Computed values

ZrPt3Si3Ge in Pm was studied in r2SCAN meta-GGA (remark: doubtful: it includes the strain energy of another functional's geometry), where its ΔHf equals -0.54 eV per atom.
INa3S in R3m, #160 was studied in PW91, where its ΔHf equals -1.19 eV per atom.
Within r²SCAN+D3(BJ)-ATM, Ag2In2S3Se in C2, #5 is found to have a ΔHf of -0.59 eV per atom.
C2CdGeRe6 in P4/mmm, #123 was studied in MS2 (remark: doubtful: it includes the strain energy of another functional's geometry), where its ΔHf equals 0.63 eV per atom.
In experiments on BeH2 (amorphous), the formation enthalpy is -19 kJ/mol. Within SevenNet-l3i5 (machine-learned potential), BeH2 (beryllium dihydride) in P3121, #152 is found to have a ΔHf of -0.04 eV per atom.
LaBiAl2O6 in P4/mmm was studied in DFT-LDA, where its ΔHf equals -3.05 eV per atom.
Within PBE+U, F9GaMnSr2 in P21, #4 is found to have a ΔHf of -3.54 eV per atom.
Within GGA-PBE, Fe10Si2Tb in Immm, #71 is found to have a ΔHf of -0.24 eV per atom.
Within GGA-PBE, InGa2P2As in I-4m2 is found to have a ΔHf of -0.32 eV per atom.
Within GGA-PBEsol, Co3Fe4Pt in P4/mmm, #123 (remark: doubtful: it includes the strain energy of another functional's geometry) is found to have a ΔHf of -0.02 eV per atom.
Within RPBE+D3, In4As3Sb in Cm (remark: doubtful: it includes the strain energy of another functional's geometry) is found to have a ΔHf of -0.21 eV per atom.
Within SevenNet-l3i5 (machine-learned potential), cubic zirconium oxide sulfide is found to have a ΔHf of -2.46 eV per atom.